bare (111)-oriented rhodium surface, Co atom (bonded to H and 4 C, and to 3 Rh of the surface) of intact adsorbed CoCp2, coverage 1.01 per nm² by r2SCAN on r2SCAN+rVV10 geometries (remark: partly dissociated, with a bond stretched by over 18%; includes a rearrangement of the slab) → Bader charge of Co (ground state) 0.60 e, local spin moment of Co (ground state) -1.78 μB
bare (0001)-oriented cobalt surface, surface Co atom (bonded to 9 Co, and to O and C of the adsorbate; level with the adsorbate-free surface's top heavy atom; one of 2 alike) beside the adsorbed product of the step Mo(CO)6 → Mo(CO)5* + CO*, coverage 1.19 per nm² by r2SCAN on r2SCAN+rVV10 geometries (remark: the product may have lower forms) → Bader charge of Co (ground state) 0.17 e, Bader charge of Co (with the core hole, counting its charge) 0.05 e, local spin moment of Co (ground state) 1.73 μB, local spin moment of Co (with the core hole) 0.47 μB